Simulation summary

1. D88 Zr₅Si₃: r²SCAN+rVV10//rev-vdW-DF2 (remark: only collinear orders in a small cell were searched) net magnetic moment per f.u. 0.14 μ_B, maximum local moment m_max 0.06 μ_B
2. rhombohedral NiF₃ (space group R3̄): r²SCAN+rVV10//rev-vdW-DF2 (remark: open d shells are described poorly without a U; only collinear orders in a small cell were searched) net magnetic moment per f.u. 1 μ_B, maximum local moment m_max 1.43 μ_B
3. Co2Zn11 (space group I-43m): RPBE//rev-vdW-DF2 (remark: only collinear orders in a small cell were searched) net magnetic moment per f.u. 0.79 μ_B, maximum local moment m_max 0.38 μ_B
4. monoclinic VCl₂ (space group C2/m): optB88-vdW//rev-vdW-DF2 (remark: open d shells are described poorly without a U; only collinear orders in a small cell were searched) net magnetic moment per f.u. 0.00 μ_B, maximum local moment m_max 2.51 μ_B